Compound & Symmetry & Theory & Result \\
\hline
Ca-Cu-In compound CaCu$_{2}$In$_{9}$ & I4$_{1}$/amd, No. 141 & r2SCAN meta-GGA & Ca 3d contribution to N(E$_{F}$) in states per eV per Ca atom 0.22; Cu 3d contribution to N(E$_{F}$) in states per eV per Cu atom 0.074; In 5s contribution to N(E$_{F}$) in states per eV per In atom 0.10; In 5p contribution to N(E$_{F}$) in states per eV per In atom 0.26 \\
Sn$_{2}$TeSe$_{2}$ & Immm, No. 71 & r²SCAN+rVV10 & number of 5s electrons per tin atom in filled states 1.6; occupied Sn 5s band center relative to the Fermi level -6.87 eV; number of 5p electrons per tin atom in filled states 2.0; number of 5s electrons per tellurium atom in filled states 1.8; occupied Te 5s band center relative to the Fermi level -11.02 eV; number of 5p electrons per tellurium atom in filled states 4.3 \\
Li2CeTmSe4 & P2/m & r2SCAN meta-GGA & nearest-neighbour Li–Se distance 2.82 Å; nearest-neighbour Tm–Se distance 2.83 Å; nearest-neighbour Ce–Se distance 2.94 Å \\
NdBi(PO4)2 & I-4m2 & r2SCAN meta-GGA & E$_{form}$ -2.65 eV/atom \\